LuNbO4 (lutetium orthoniobate) (#4)
functional: r2SCAN
calculated band-gap energy: 3.18 eV

Ga4SeS3, two-dimensional structure, -1.6% uniaxial strain in its plane, at right angles to a shortest lattice vector
functional: LDA
calculated band-gap energy: 2.44 eV

hexagonal boron nitride, +3% biaxial strain in the (0001) plane
functional: GW (G0W0 from PBE)
calculated band-gap energy: 4.76 eV
measured: unstrained BN (hexagonal (h-BN), P63/mmc): band gap = 5.8 eV (reflection)

Mn3GaN (manganese gallium nitride) (#221), +1.6% biaxial strain in the (001) plane, other dimensions held
functional: PBEsol
calculated band-gap energy: 0.00 eV